NiSi2 (nickel disilicide) (No. 225), Sn solute, rich limits set by the pure elements or spontaneous vacancies, ignoring other compounds
functional: optB86b-vdW on r2SCAN geometries
remark: the same calculation in r2SCAN missed its lab check; this route is in doubt
equilibrium activation energy for diffusion by the Si vacancy mechanism, relative to its most stable site (Ni-rich limit): 0.90 eV
equilibrium activation energy Q for diffusion via Si vacancies in the Si-rich limit, measured from its lowest-energy site: 1.39 eV

gaseous NiCl2(tmeda), name: dichloro(tetramethylethylenediamine)nickel
functional: G0W0@ωB97X-D3(BJ)//ωB97X-D3(BJ)
remark: not checked against measurements
binding energy of occupied level 1, counted from the highest, with levels of like energy grouped: 9.2 eV
binding energy of occupied level 2, counted from the highest, with levels of like energy grouped: 9.3 eV
binding energy of occupied level 3, counted from the highest, with levels of like energy grouped: 9.6 eV
binding energy of occupied level 4, counted from the highest, with levels of like energy grouped: 9.7 eV
binding energy of occupied level 5, counted from the highest, with levels of like energy grouped: 10.1 eV
binding energy of occupied level 6, counted from the highest, with levels of like energy grouped: 10.1 eV

α-alumina (No. 167), C_Al-Si_Al, charge -1, C1 symmetry, local vibrational mode: the 3rd highest of 5
functional: r²SCAN
KE(defect Si)/KE(mode): 0.36
squared amplitude of the normalised mass-weighted eigenvector on one O atom at a distance of 1.63 Å from the defect Si: 0.24
squared amplitude of the normalised mass-weighted eigenvector on one O atom at a distance of 1.61 Å from the defect Si: 0.22
squared amplitude of the normalised mass-weighted eigenvector on one O atom at a distance of 1.60 Å from the defect Si: 0.09
angle between the c axis and the displacement of the defect Si atom: 84 degrees

the reactant complex of the gas-phase protolysis Nb(CH3O)2Cl3 + CH3OH → Nb(CH3O)3Cl2 + HCl, singlet
functional: PW6B95-D3(BJ)//ωB97X-D3(BJ)
remark: not checked against measurements
relative enthalpy at 298 K (vs. separated reactants): -72.2 kJ mol⁻¹